First-principles data

Task: estimate the r2SCAN+rVV10 with HSE06 band edges result for Vac(Pr) in praseodymium oxybromide in P4/nmm, No. 129 (remark: 4f levels left out).
Answer: transition level above valence band (-2/-3) 1.84 eV and transition level below conduction band (-2/-3) 3.69 eV

Task: estimate the r2SCAN with HSE06 band edges result for Mn(Ga) in Al7GaO12 in R-3, No. 148.
Answer: transition level above valence band (+1/0) 3.24 eV, transition level below conduction band (+1/0) 4.16 eV, transition level above valence band (0/-1) 4.18 eV, transition level below conduction band (0/-1) 3.22 eV, transition level above valence band (-1/-3) 7.38 eV and transition level below conduction band (-1/-3) 0.02 eV

Task: estimate the DFT-HSE06 result for Ga on Si's site in BaRh2Si9 in C2/c (site 8f at 0.0 0.34 0.52).
Answer: transition level above valence band (0/-1) 0.00 eV and transition level below conduction band (0/-1) 0.34 eV

Task: estimate the PBE0 result for the La(Hf)–Si(Hf) pair in baddeleyite-type hafnia.
Answer: transition level above valence band (0/-1) 1.62 eV

Task: estimate the DFT-HSE06 result for Cu(Mg) in trigonal magnesium bismuthide (2d position, fractional coordinates 1/3, 2/3, 0.37).
Answer: transition level above valence band (0/-1) 0.00 eV and transition level below conduction band (0/-1) 0.24 eV

Q: What does r2SCAN+rVV10 with HSE06 band edges give for S(Cd) in Cd2HgS3 in Cc, No. 9 (Wyck. 4a, frac. coords. 0.0 0.25 0.5) (remark: further charges may be stable)?
A: The transition level above valence band (+2/+1) is 0.23 eV, the transition level below conduction band (+2/+1) is 1.29 eV, the transition level above valence band (+1/0) is 0.78 eV and the transition level below conduction band (+1/0) is 0.74 eV.

Q: What does r2SCAN with HSE06 band edges give for As(S) in AlAgP2S6 in Fdd2, No. 43 (on the 16b lattice site at 0.01, 0.28, 0.84)?
A: The transition level above valence band (0/-1) is 1.56 eV and the transition level below conduction band (0/-1) is 1.60 eV.

Task: estimate the r2SCAN with HSE06 band edges result for Eu on Ba's site in Ba4B2ON4 in Cmce (site 8f at 0 0.19 0.31) (remark: further charges may be stable).
Answer: transition level above valence band (+2/+1) 0.21 eV, transition level below conduction band (+2/+1) 3.79 eV, transition level above valence band (+1/0) 1.82 eV, transition level below conduction band (+1/0) 2.19 eV, transition level above valence band (0/-1) 3.78 eV and transition level below conduction band (0/-1) 0.22 eV

Task: estimate the r2SCAN with HSE06 band edges result for Mo(V) in V2ZrCaO8 in I-4m2, No. 119 (on the 2b lattice site at 0, 0, 0.5) (remark: further charges may be stable).
Answer: transition level above valence band (+1/0) 3.54 eV and transition level below conduction band (+1/0) 0.44 eV

Q: What does DFT-HSE06 give for Si(N) in β-silicon nitride in P63/m, No. 176 (on the 2c lattice site with fractional coordinates 1/3, 2/3, 0.25) (remark: further charges may be stable)?
A: The transition level above valence band (+3/+1) is 0.26 eV, the transition level below conduction band (+3/+1) is 5.50 eV, the transition level above valence band (+1/0) is 3.69 eV, the transition level below conduction band (+1/0) is 2.08 eV, the transition level above valence band (0/-1) is 4.17 eV and the transition level below conduction band (0/-1) is 1.60 eV.

Q: What does DFT-HSE06 give for Ni(Ta) in baddeleyite-type tantalum oxynitride (remark: further charges may be stable)?
A: The transition level above valence band (-2/-3) is 1.73 eV and the transition level below conduction band (-2/-3) is 1.42 eV.

Task: estimate the r2SCAN with HSE06 band edges result for interstitial O in 2H-CuInO2 in P63/mmc.
Answer: transition level above valence band (+1/0) 0.59 eV and transition level below conduction band (+1/0) 1.09 eV

Q: What does DFT-HSE06 give for Al(Cu) in Al2Cu2Se3S in C2, No. 5?
A: The transition level above valence band (+2/0) is 1.61 eV and the transition level below conduction band (+2/0) is 0.85 eV.

Q: What does DFT-HSE06 give for Vac(In) in Ga2InAs3 in Cc, No. 9?
A: The transition level above valence band (+1/-3) is 0.71 eV and the transition level below conduction band (+1/-3) is 0.30 eV.

Q: What does r2SCAN+rVV10 with HSE06 band edges give for Li(Cd) in Cd3MgSe4 in P-43m, No. 215 (remark: further charges may be stable)?
A: The transition level above valence band (0/-1) is 0.36 eV and the transition level below conduction band (0/-1) is 1.68 eV.

Q: What does DFT-HSE06 give for Sm(Bi) in MgBi2O4 in C2/m, No. 12 (remark: 4f levels left out)?
A: The transition level above valence band (+2/+1) is 0.30 eV, the transition level below conduction band (+2/+1) is 2.93 eV, the transition level above valence band (+1/0) is 0.32 eV and the transition level below conduction band (+1/0) is 2.91 eV.

Q: What does DD-RSH-CAM give for H(i) in CaSrSe2 in P4/nmm, No. 129?
A: The transition level above valence band (+1/-1) is 2.15 eV and the transition level below conduction band (+1/-1) is 1.48 eV.

Q: What does DFT-HSE06 give for Li(Hg) in HgCu2GeSe2S2 in C2, No. 5?
A: The transition level above valence band (0/-1) is 0.02 eV and the transition level below conduction band (0/-1) is 0.74 eV.

Task: estimate the DFT-HSE06 result for Zn(Cu) in stannite-type InZn2CuSe4.
Answer: transition level above valence band (+1/0) 1.42 eV and transition level below conduction band (+1/0) 0.01 eV

Task: estimate the DFT-HSE06 result for F(O) in wolframite-type magnesium molybdate (Wyckoff site 4g, x = 0.28, y = 0.39, z = 0.06) (remark: further charges may be stable).
Answer: transition level above valence band (+1/0) 3.28 eV and transition level below conduction band (+1/0) 0.67 eV

Task: estimate the DFT-HSE06 result for H(i) in Mg2Si2As3P in C2, No. 5.
Answer: transition level above valence band (+1/-1) 1.25 eV and transition level below conduction band (+1/-1) 0.58 eV

Task: estimate the DD-RSH-CAM result for Li on Zn's site in ZnBe3Te4 in P-43m.
Answer: transition level above valence band (0/-1) 0.12 eV and transition level below conduction band (0/-1) 2.89 eV

Q: What does r2SCAN+rVV10 with HSE06 band edges give for S on P's site in K2AuP in Cmcm?
A: The transition level above valence band (+1/0) is 1.46 eV and the transition level below conduction band (+1/0) is 0.03 eV.

Q: What does r2SCAN with HSE06 band edges give for Vac(K) in Cu3KTe2 in C2/m, No. 12?
A: The transition level above valence band (0/-1) is 0.03 eV and the transition level below conduction band (0/-1) is 1.33 eV.